Simulation summary

plasma-free ALD of Rh metal on Rh(211) by successive pulses of [RhCl(CO)2]2, O3 and H2, doses: 10 Pa for 2 s then 100 Pa for 10 s then 100 Pa for 10 s, with 5 s purges
functional: a mean-field microkinetic model on r2SCAN+rVV10//rev-vdW-DF2 (worse than guessing on published processes)
remark: this model missed its lab check; every site acts as a step edge in the model; the model has no sink for the precursor's carbon, so any that stays limits growth; the slab's lower magnetic state isn't used; unlimited, CVD-like growth from an endless supply of gas
net Rh gain per ALD cycle at a substrate temperature of 300 °C: 18 atoms/nm²
net Rh gain per ALD cycle at a substrate temperature of 400 °C: 760 atoms/nm²